DFT results

With PBEsol+DMFT, we obtain for InNiTi in P63/mmc, #194 a computed band gap Eg of 0.00 eV.
Calculations on PtSnZr2 in Amm2, #38 (1 + 1 superlattice) with GGA-PBEsol yield a computed band gap Eg of 0.00 eV.